[r²SCAN+rVV10] substrate-free HfO2 film with a thickness of 6 cation layers, cut parallel to the (010) plane of the polar Pca21 crystal, polar axis c, 2×1 cell, bare, doped with 1 Si for Hf per 53 Å² cell, dopants in the middle layers (remark: not checked against measurements): Si solution energy E_sol (α-cristobalite as source, monoclinic HfO2 as by-product) = 1.007 eV per Si